Simulation summary

Formula; Case; Method; Remark; Result
a-In–Ga–Zn–O with cation ratio In:Ga:Zn = 1:2:1; "O atom (bonded to 3 In and 1 Ga; 3.74 Å from the defect) at an O vacancy holding two H (charge 0; as two H on metals; the missing O was bonded to 2 Ga and 1 Zn; nearest metals Zn at 1.7 Å, Ga at 1.9 Å, Ga at 2.1 Å, Ga at 3.1 Å and Zn at 3.3 Å)"; r²SCAN; "not checked against measurements; a learned potential made the glass; with the core hole its sign may differ"; "initial-state O 1s binding-energy shift (relative to its element's mean in the defect-free film) 0.22 eV; initial-state O 1s binding-energy shift (relative to the same atom without the defect) 0.02 eV"
polar Pca2₁ phase of ZrO₂ with 6.25 cat.% La and 3.12 cat.% Mo; no applied stress, one quasirandom Zr₂₉La₂MoO₆₄ supercell, single-domain homogeneous reversal by way of the T phase (P4_2/nmc); GGA-PBEsol; not checked against measurements; "switching barrier 29.2 meV per formula unit; energy of the reversed state relative to the start, with the dopants left in place -10.2 meV per formula unit; spontaneous polarization (half the charge switched along c) 50.9 μC/cm²"
reaction Rh(CH2CHCHCH2)(Cp)* → Rh(CH2CHCHCH)(Cp)* + H* on Rh(111) precovered with 5.7 NH per nm²; in-plane cell area 1.57 nm²; harmonic transition-state theory on RPBE//rev-vdW-DF2; "an adsorbate's ring lies on the surface, and has nearly left its metal; an adsorbed state may be short-lived; may be too fast, as any rise to the separated fragments isn't counted; the reactant is unbound in this method, so this means little"; "log10 of the forward rate constant in s⁻¹ (200 °C) 3.1; log10 of the forward rate constant in s⁻¹ (300 °C) 4.8; log10 of the forward rate constant in s⁻¹ (400 °C) 6.0"
bare Ag(111); reaction H2 → H* + H* (dissociative adsorption), 1.15 nm² cell; transition-state theory on RPBE//r2SCAN+rVV10; r2SCAN+rVV10 missed its lab check on barriers; "log10 of the rate of crossing the barrier in s⁻¹ (from the gas at 1 Torr, per free site, 100 °C) -14.2; log10 of the rate of crossing the barrier in s⁻¹ (from the gas at 1 Torr, per free site, 200 °C) -10.3; log10 of the rate of crossing the barrier in s⁻¹ (from the gas at 1 Torr, per free site, 300 °C) -7.8; log10 of the rate of crossing the barrier in s⁻¹ (from the gas at 1 Torr, per free site, 400 °C) -5.9"